Simulation summary

TiO2(B) (C2/m) | PBEsol (remark: doubtful) | directional harmonic mean hole mass ⟨1/m$_{h}$*⟩⁻¹: 3.810 m_e [experimental value: TiO2 (anatase, I41/amd): hole mass 0.8 m_e]
orthorhombic SnWO$_{4}$, -1.2% (010) biaxial strain | PBEsol | directional harmonic mean hole mass ⟨1/m$_{h}$*⟩⁻¹: 1.087 m_e | energy relative to the unstrained structure: 2.620 meV/atom | average in-plane stress (tensile positive): -2.252 GPa